r2SCAN+rVV10 gives Hg₂SeS [P4̄m2] a formation energy of -0.21 eV/atom. DFT-r2SCAN predicts that CoSbS [P2₁3] has a distance to the next valence band of 0.24 eV. r2SCAN+rVV10 predicts that Ca₂Mn₂Si₂C [I4/mmm] has a mean interband ε2 from 800 to 2500 nm of 32. r2SCAN+U gives K₂CoCl₂F₂ [C2/m] a Curie Weiss temperature of 7.3 K. r2SCAN+U predicts that Ba₂CuMgNi₂F₁₄ [P1̄] has a volume of 12.6 Å³/atom. DFT-r2SCAN gives TiTa₂Se₄ [C2/m] a volume of 19.9 Å³/atom. r2SCAN+U gives MgCrSF₅ [P1] an elastic constant (C11) of 15.3 GPa, an elastic constant (C12) of 9.8 GPa, an elastic constant (C13) of 16.2 GPa, an elastic constant (C22) of 32.3 GPa, an elastic constant (C23) of 18.3 GPa and an elastic constant (C33) of 31.5 GPa. DFT-r2SCAN predicts that CuAsCl [R-3m] has a r2SCAN gap without the coupling of 0.30 eV. DFT-r2SCAN predicts that Ir2NiGa [P4/mmm] has a quadrupole coupling size (Ga) of 7.33 MHz and a highest NQR line (Ga) of 3.66 MHz. DFT-r2SCAN gives ZrIr₃ [P6₃/mmc] a plasma frequency of 5.36 eV, a rms Fermi velocity of 5.28 ×10⁵ m/s, a resistivity times mean free path of 9.81 ×10⁻¹⁶ Ω m², a lowest plasma frequency of 5.21 eV, a highest plasma frequency of 5.64 eV and a resistivity times mean free path along best axis of 8.81 ×10⁻¹⁶ Ω m². r2SCAN+rVV10 gives NiAu2(CN)8·8H2O [P-1] a field gradient Vzz (Ni) of 0.73 ×10²¹ V/m², a field gradient's asymmetry (Ni) of 0.58, a quadrupole coupling size (Ni) of 2.86 MHz and a highest NQR line (Ni) of 1.51 MHz. r2SCAN+rVV10 shifted to the HSE06 gap predicts that Ba₂GaAsTe₅ [Cmc2₁] has a calculated onset above band gap of 0.27 eV, an onset of direct absorption at 10 per μm of 2.15 eV, a direct absorption at 589 nm of 9.3 per μm and an efficiency of an ideal solar cell 0.5 μm thick by direct absorption of 24.6 %.